Simulation summary

Task: estimate the r2SCAN result for ZnAt2O6 in P21.
Answer: At–O nearest-neighbor distance 1.96 Å and Zn–O nearest-neighbor distance 2.02 Å

Q: What does r2SCAN+rVV10 give for AgCd2GaSe4 in Pm?
A: The Ga–Se nearest-neighbor distance is 2.38 Å, the Cd–Se nearest-neighbor distance is 2.53 Å and the Ag–Se nearest-neighbor distance is 2.56 Å.